{"formula": "hydroxylated monoclinic ZrO2(-111), with 4.5 bridging OH per nm²", "case": "reaction MoO2Br2 → MoO2Br* + Br*, 1.33 nm² cell", "xc": "r2SCAN+rVV10", "remark": "not checked against measurements", "reaction energy (from the separated reactants to the adsorbed products) [eV]": -2.66}